Calculated properties

r2SCAN+rVV10 predicts that monoclinic AgCsTe₃ in C2/c, #15 has a calculated least direct gap of 0.87 eV and a calculated band gap with spin-orbit coupling of 0.40 eV.